First-principles data

WC predicts that Li6YLuAs4 [C2/m] has an E_mix (ref. Li3YAs2 and Li3LuAs2, both P-3m1) of 0.852 meV/atom.